Computed values

The complex formed by interstitial F and interstitial H in monoclinic ZnGaInO4 (space group P2/m) (Ga and Zn ordered in rows, charge 0, atom: O with 1 H at 0.97 Å, 2 Ga at 1.84 to 2.06 Å and 1 F at 2.24 Å, 1.0 Å from the defect) was studied in r2SCAN ΔSCF (remark: such values missed their lab check), where its oxygen 1s core-electron binding energy minus its value at the same site in the defect-free lattice equals 1.29 eV, its O 1s BE shift referenced to the mean over O sites in the pristine host equals 1.55 eV, its initial-state contribution to the O 1s core-level shift relative to the same site in the perfect crystal equals 0.54 eV and its final-state relaxation contribution to the O 1s BE shift from the perfect-lattice value at the same site equals 0.75 eV. Within HSE06 ΔSCF on r2SCAN+rVV10 geometries, a C atom (bonded to H and 3 C) of gaseous pentamethylcyclopentadiene (C5Me5H) (isolated molecule) is found to have a C 1s BE (vs. E_vac, one-point calibration to experiment) of 290.26 eV and a C 1s binding energy shift relative to C bonded to 4 H in gas-phase CH4 of -0.58 eV. Within r2SCAN with HSE06 band edges, interstitial Ta in cubic Y2O3 (space group Ia-3) (remark: a lower state may be missing; spin-orbit coupling matters here, and is left out; less sure for a partly filled d or f shell; an unsure finite-size correction; a charge may not be stable; the host's gap may be too narrow) is found to have a trap level E_t − E_v (4+/3+) of 3.08 eV, a trap depth E_c − E_t (4+/3+) of 2.58 eV, a trap level E_t − E_v (3+/2+) of 3.15 eV and a trap depth E_c − E_t (3+/2+) of 2.50 eV. A substitutional Sb impurity at the Si site in cubic CoSi2 (space group Fm-3m) was studied in r2SCAN + defect scattering theory (remark: not checked against measurements), where its dilute-limit defect resistivity per at.% equals 0.964 μΩ cm per at.%.